Simulation summary

Calculations on Sr3MgCdAs2Se2 (P2/m) with r2SCAN+rVV10 yield a net magnetization of 0.00 μ_B/atom.
Calculations on Zn2Be8PoTe9 (P1) with r2SCAN+rVV10 yield a net magnetization of 0.00 μ_B/atom.